First-principles data

At the r²SCAN+rVV10 level, AgNb2PS10 (space group C2/c) shows a hole density-of-states effective mass of 10 m₀, a VB effective density of states at room temperature of 8.3e+20 cm^-3 and an energy spacing of the two uppermost valence bands of 0.00 eV.
According to r²SCAN+rVV10, triclinic ReSeS (rhenium sulfide selenide) (space group P1̄) has a hole density-of-states effective mass of 2.2 m₀, a VB effective density of states at room temperature of 8.4e+19 cm^-3 and an energy spacing of the two uppermost valence bands of 0.09 eV.
At the r²SCAN+rVV10 level, monoclinic Li₂HPO₃·H₂O (space group P2₁/c) shows a hole density-of-states effective mass of 4.6 m₀, a VB effective density of states at room temperature of 2.5e+20 cm^-3 and an energy spacing of the two uppermost valence bands of 0.00 eV.
According to r²SCAN+rVV10, monoclinic NH₄B₁₁O₁₆(OH)₂ (space group C2/c) has a hole density-of-states effective mass of 8.0 m₀, a VB effective density of states at room temperature of 5.7e+20 cm^-3 and an energy spacing of the two uppermost valence bands of 0.00 eV.
At the r²SCAN+rVV10 level, monoclinic CaCd₅Cl₁₂ (space group C2/m) shows a hole density-of-states effective mass of 16 m₀, a VB effective density of states at room temperature of 1.7e+21 cm^-3 and an energy spacing of the two uppermost valence bands of 0.00 eV.
According to r²SCAN+rVV10, monoclinic Hg₃HfSe₂Cl₆ (space group P2₁/c) has a hole density-of-states effective mass of 3.9 m₀, a VB effective density of states at room temperature of 1.9e+20 cm^-3 and an energy spacing of the two uppermost valence bands of 0.00 eV.
According to r²SCAN+rVV10, orthorhombic YBr₂F (space group Immm) has a hole density-of-states effective mass of 4.1 m₀, a VB effective density of states at room temperature of 2.1e+20 cm^-3 and an energy spacing of the two uppermost valence bands of 0.01 eV.
At the r²SCAN+rVV10 level, monoclinic NH₄Li(H₂PO₄)₂ (space group P2₁/c) shows a hole density-of-states effective mass of 17 m₀, a VB effective density of states at room temperature of 1.8e+21 cm^-3 and an energy spacing of the two uppermost valence bands of 0.00 eV.